Q: What does r²SCAN give for Hg3Zn4Te7 in Cm, monoclinic?
A: The lattice constant a is 7.716 Å, the b is 4.454 Å and the length of lattice vector c is 25.72 Å.

Task: estimate the r²SCAN result for Zr substituting for Sc (next to 6 Cl) in Sc7NiCl12 in R-3 (1 in 14).
Answer: lattice constant a 13.28 Å, length of lattice vector c 9.035 Å, average nearest-neighbor distance at the 6-coordinate dopant site 2.631 Å and lattice volume change on a per-atom basis -0.271 %

Q: What does r²SCAN give for Au7AgIn6Sn2 in Pmm2?
A: The lattice constant a is 3.765 Å, the b is 8.585 Å and the length of lattice vector c is 10.55 Å.

Task: estimate the r²SCAN result for the Ru_Pd defect in FeSi-type PdAl (on 1 of 16 sublattice sites).
Answer: lattice constant a 4.862 Å, average nearest-neighbor distance at the 13-coordinate dopant site 2.768 Å and lattice volume change on a per-atom basis -0.186 %

Q: What does PBEsol give for CrNi7 in P-6m2, hexagonal?
A: The lattice constant a is 4.913 Å and the length of lattice vector c is 3.996 Å.

Task: estimate the r²SCAN result for the Zn_Ag defect (site 2 of 4) in AgVO3 in P1, triclinic (on 1 of 8 sublattice sites).
Answer: lattice constant a 3.537 Å, b 7.989 Å, length of lattice vector c 9.158 Å, average nearest-neighbor distance at the 5-coordinate dopant site 2.076 Å and lattice volume change on a per-atom basis -1.570 %

Task: estimate the r²SCAN result for the Au_Ag defect (site 5 of 5) in Co4Ag5Cu3 in P3m1, trigonal (Au doping level: 5%).
Answer: lattice constant a 2.707 Å, length of lattice vector c 26.29 Å, average nearest-neighbor distance at the 12-coordinate dopant site 2.842 Å and lattice volume change on a per-atom basis 0.234 %

Q: What does r²SCAN give for HfTa2C2 in Immm?
A: The lattice constant a is 3.211 Å, the b is 4.340 Å, the length of lattice vector c is 9.822 Å, the calculated density is 13.69 g/cm^3, the avg. NN distance rNN is 2.199 Å and the average bond length from Hf to its 4 closest atoms is 2.292 Å.

Task: estimate the r²SCAN result for Fe substituting for Ni in HfRuNiZn in Pmmm (1 in 8).
Answer: lattice constant a 3.388 Å, b 4.082 Å, length of lattice vector c 4.144 Å, average nearest-neighbor distance at the 12-coordinate dopant site 2.756 Å and lattice volume change on a per-atom basis 0.391 %

Q: What does r²SCAN give for Pd5In2Ge in Pbam, orthorhombic?
A: The lattice constant a is 5.613 Å, the b is 10.88 Å, the length of lattice vector c is 4.236 Å, the calculated density is 10.71 g/cm^3, the avg. NN distance rNN is 2.608 Å and the shortest interatomic distance d_min is 2.504 Å.

Task: estimate the r²SCAN result for the C_N defect (next to 1 Al) in In3AlN3P in P3m1, trigonal (on 1 of 12 sublattice sites).
Answer: lattice constant a 3.551 Å, length of lattice vector c 12.05 Å, mean distance between the dopant and the closest atom 1.909 Å and lattice volume change on a per-atom basis 0.464 %

Q: What does r²SCAN give for Li2SrAsH in Cmcm, orthorhombic?
A: The lattice constant a is 4.236 Å, the b is 11.13 Å and the length of lattice vector c is 7.310 Å.

Task: estimate the r²SCAN result for LaPd6Si4 in P-6m2.
Answer: lattice constant a 7.076 Å and length of lattice vector c 3.998 Å

Q: What does r²SCAN give for Sr2Zn4InAl3 in P-4m2, tetragonal?
A: The lattice constant a is 4.375 Å and the length of lattice vector c is 11.19 Å.

Q: What does r²SCAN give for AgTl3Te2 in P21/c?
A: The lattice constant a is 11.22 Å, the b is 7.653 Å, the length of lattice vector c is 9.910 Å and the β angle of the conventional unit cell is 116.1 deg.

Task: estimate the r2SCAN+rVV10 result for the Ru_Ti defect in ordered Zr0.5Ti0.5Se2 in P2/m, monoclinic (on 1 of 4 sublattice sites).
Answer: lattice constant a 6.134 Å, b 3.653 Å, length of lattice vector c 6.254 Å, average nearest-neighbor distance at the 6-coordinate dopant site 2.571 Å and lattice volume change on a per-atom basis -2.011 %